Simulation summary

orthorhombic CaMg2Pt in Pnma, No. 62; r2SCAN meta-GGA; bulk modulus B 60 GPa
LaAu3Zn in Pnma; r2SCAN meta-GGA; avg. Bader vol. (La) 20.5 Å3; avg. Bader vol. (Au) 23.4 Å3; avg. Bader vol. (Zn) 14.0 Å3
rhombohedral NaPu2F7 in R-3m, No. 166; HSE06 hybrid DFT; theoretical minimum direct band gap 3.83 eV
tetragonal CaMg4Sn3 in P4/mmm, No. 123; r2SCAN meta-GGA; Re(ε) at 633 nm 23; imaginary permittivity ε″ at 633 nm 20